Calculated properties

formula	symmetry	system	observed	functional	remark	theoretical band gap Eg [eV]
monoclinic wolframite-type CuWO4	P2/c	(010) slab, film thickness 5.5 Å	CuWO4 (phase not stated): band gap 2.3 eV (approximate, n-type)	HSEsol	not the ground state	2.62
CrMo2C2	C2/m	-	-	HSE12	-	0.00
macedonite (PbTiO3)	-	-	-	TASK	-	2.81
LaAlO3	Imma	-	LaAlO3 (perovskite, R-3c): band gap 5.6 eV	r²SCAN	-	4.24